zinc-blende gallium phosphide, F_P, uncharged defect, fluorine relaxed away from the ideal site, effectively an interstitial with an adjacent vacancy by GGA-PBEsol -> d(F–Ga) for the 2 closest Ga neighboring F or its starting site 2.03 Å, interatomic distance between F and the 3rd through 4th nearest of the gallium atoms neighboring it or its unrelaxed position 2.87 Å
2H-MoTe2 (monolayer, free-standing), defect: OH_Te by rev-vdW-DF2 (remark: the same atoms are lower as another defect; a lower bound, as the guest's own compounds aren't counted; not checked against measurements) -> formation energy of the defect in its neutral state, Mo-rich, with O from O2 gas and H from H2 gas -1.33 eV, formation energy of the defect in its neutral state, Te-rich, with O from O2 gas and H from H2 gas -1.07 eV
atomic H adsorbed on Ru(0001) precovered with 1.9 (Cp) per nm², 1.59 nm² cell by RPBE//rev-vdW-DF2 (remark: the same calculation in rev-vdW-DF2 missed its lab check on clean surfaces; the clean surface's cell may differ in width) -> shift in adsorption energy vs. the clean surface (positive if weaker) 0.04 eV
a-Si3N4 with an areal density of 4.3 per nm² for NH2 and 4.3 per nm² for NH, acetic acid adsorbed, 1.16 nm² supercell by r²SCAN+rVV10 (remark: one patch of a glass that a learned potential made; the slab has a lower form) -> adsorption-induced dipole moment per cell, positive if its positive end points away from the surface -0.24 e Å, ΔE_ZPE of adsorption 0.05 eV, entropy change on adsorption (harmonic approximation, 250 °C, 1 bar) -190 J/(mol K)
amorphous In-Ga-Zn-O (In:Ga:Zn = 5:1:6), O atom (bonded to 1 In, 1 Ga and 2 Zn; 2.98 Å from the defect) at an O vacancy holding one H (charge +1; as H on metal; the missing O was bonded to 1 In, 1 Ga and 2 Zn; nearest metals Zn at 1.9 Å, In at 2.0 Å, Ga at 2.9 Å, Zn at 3.5 Å and Zn at 3.6 Å) by r²SCAN (remark: not checked against measurements; a learned potential made the glass; includes a lasting rearrangement of the glass; without the cell's charged background, about 0.2 eV higher per unit of positive charge; with the core hole its sign may differ) -> O 1s binding energy shift in the initial-state approximation, relative to the O mean in the pristine film 0.11 eV, change in the atom's initial-state O 1s binding energy on introducing the defect 0.03 eV
Si replacing Ti at the (131) twin boundary in C54-phase TiSi2, one antisite atom per 0.73 nm², with a the shortest axis and c the longest by r²SCAN (remark: not checked against measurements) -> ΔW_sep per antisite atom (Rice-Wang, negative for embrittlement), antisite atom at its as-cleaved position -0.46 eV, change in the work of separation per area (antisite atom left where the cleavage finds it) -0.10 J/m², free-surface segregation energy from a substitutional site in bulk TiSi2 (negative if bound) (antisite atom left where the cleavage finds it) -1.68 eV
loss of one H atom from adsorbed CH3N(CH2)CH3 to the Mo(110) surface, leaving CH3N(CH2)CH2* and H* by RPBE//rev-vdW-DF2 (remark: not checked against measurements) -> ΔE of reaction with adsorbates at infinite separation -0.33 eV
a-InGaZnO4, O atom (of a hydroxyl; neighbours Ga at 1.90 Å (which has 4 O), In at 2.25 Å (6 O); H at 0.988 Å; 0.99 Å from the defect) at interstitial H (charge -1; as a hydroxyl; nearest metals Ga at 2.4 Å, In at 2.6 Å, Ga at 2.7 Å, Zn at 2.8 Å and In at 3.3 Å) by HSE06 ΔSCF on r²SCAN geometries (remark: a learned potential made the glass; it may ionize in a larger cell; metals trap two of the electrons, and in HSE06 such forms are almost never as stable as charge +1; without the cell's charged background, about 0.2 eV higher per unit of positive charge) -> O 1s binding energy relative to the average for oxygen in the defect-free film 1.41 eV
c-C5H6/TiN(100) (N/Ti-terminated) by rev-vdW-DF2 -> change in zero-point vibrational energy (ZPVE) upon adsorption 0.03 eV, q_ads (Bader) -0.06 e, ΔWF on adsorption, 1.07 nm² per adsorbate -0.35 eV, highest harmonic wavenumber of the adsorbate 3131 cm⁻¹
InAl3P4 in P-43m, Ag on Al's site, an ordered alloy by r²SCAN (remark: this charge state isn't settled) -> shortest Ag–P bond length, q = 0 2.47 Å, magnitude of the Ag displacement from its lattice site for defect charge 0 0.03 Å
aluminum in Fm-3m, No. 225, free-standing 5.07 nm thick (111) film, 22-layer slab at 300 K, current in the [10-1] direction by RPBE on rescaled r²SCAN geometries (remark: not checked against measurements) -> G_ball/W 78.5 G₀/nm, G_ballistic/A 1.18 ×10¹⁵ S/m², ballistic conductance per unit area relative to bulk 0.817, relative conductivity σ/σ_bulk (constant-τ approximation, same τ for both) 0.678
dried amorphous SiO2, with strained, exposed Si and 1.4 free OH per nm², reaction O-H* + Ru(tmm)(CO)3 → O-Ru(CO)3(tmm·H)* (Ru(tmm)(CO)3 = tricarbonyl(trimethylenemethane)ruthenium) at a full inhibitor layer of aniline (bound by aniline → C6H6N* + H*; 1.4 per nm²), less one molecule per cell,, 1.45 nm² cell, gas at 10 Pa by transition-state theory on optB88-vdW//r²SCAN+rVV10 (remark: not checked against measurements; one patch of a glass that a learned potential made; the slab has a lower form; with estimated vibrations) -> Arrhenius activation energy for reaction from the adsorbed state (250 °C) 0.99 eV, log10 of the rate constant from the adsorbed state in s⁻¹ at 250 °C 2.9, log10 of the back-reaction rate constant in s⁻¹ at 250 °C 0.7, log10(r_fwd / s⁻¹) per site at 250 °C, reverse reaction neglected -3.5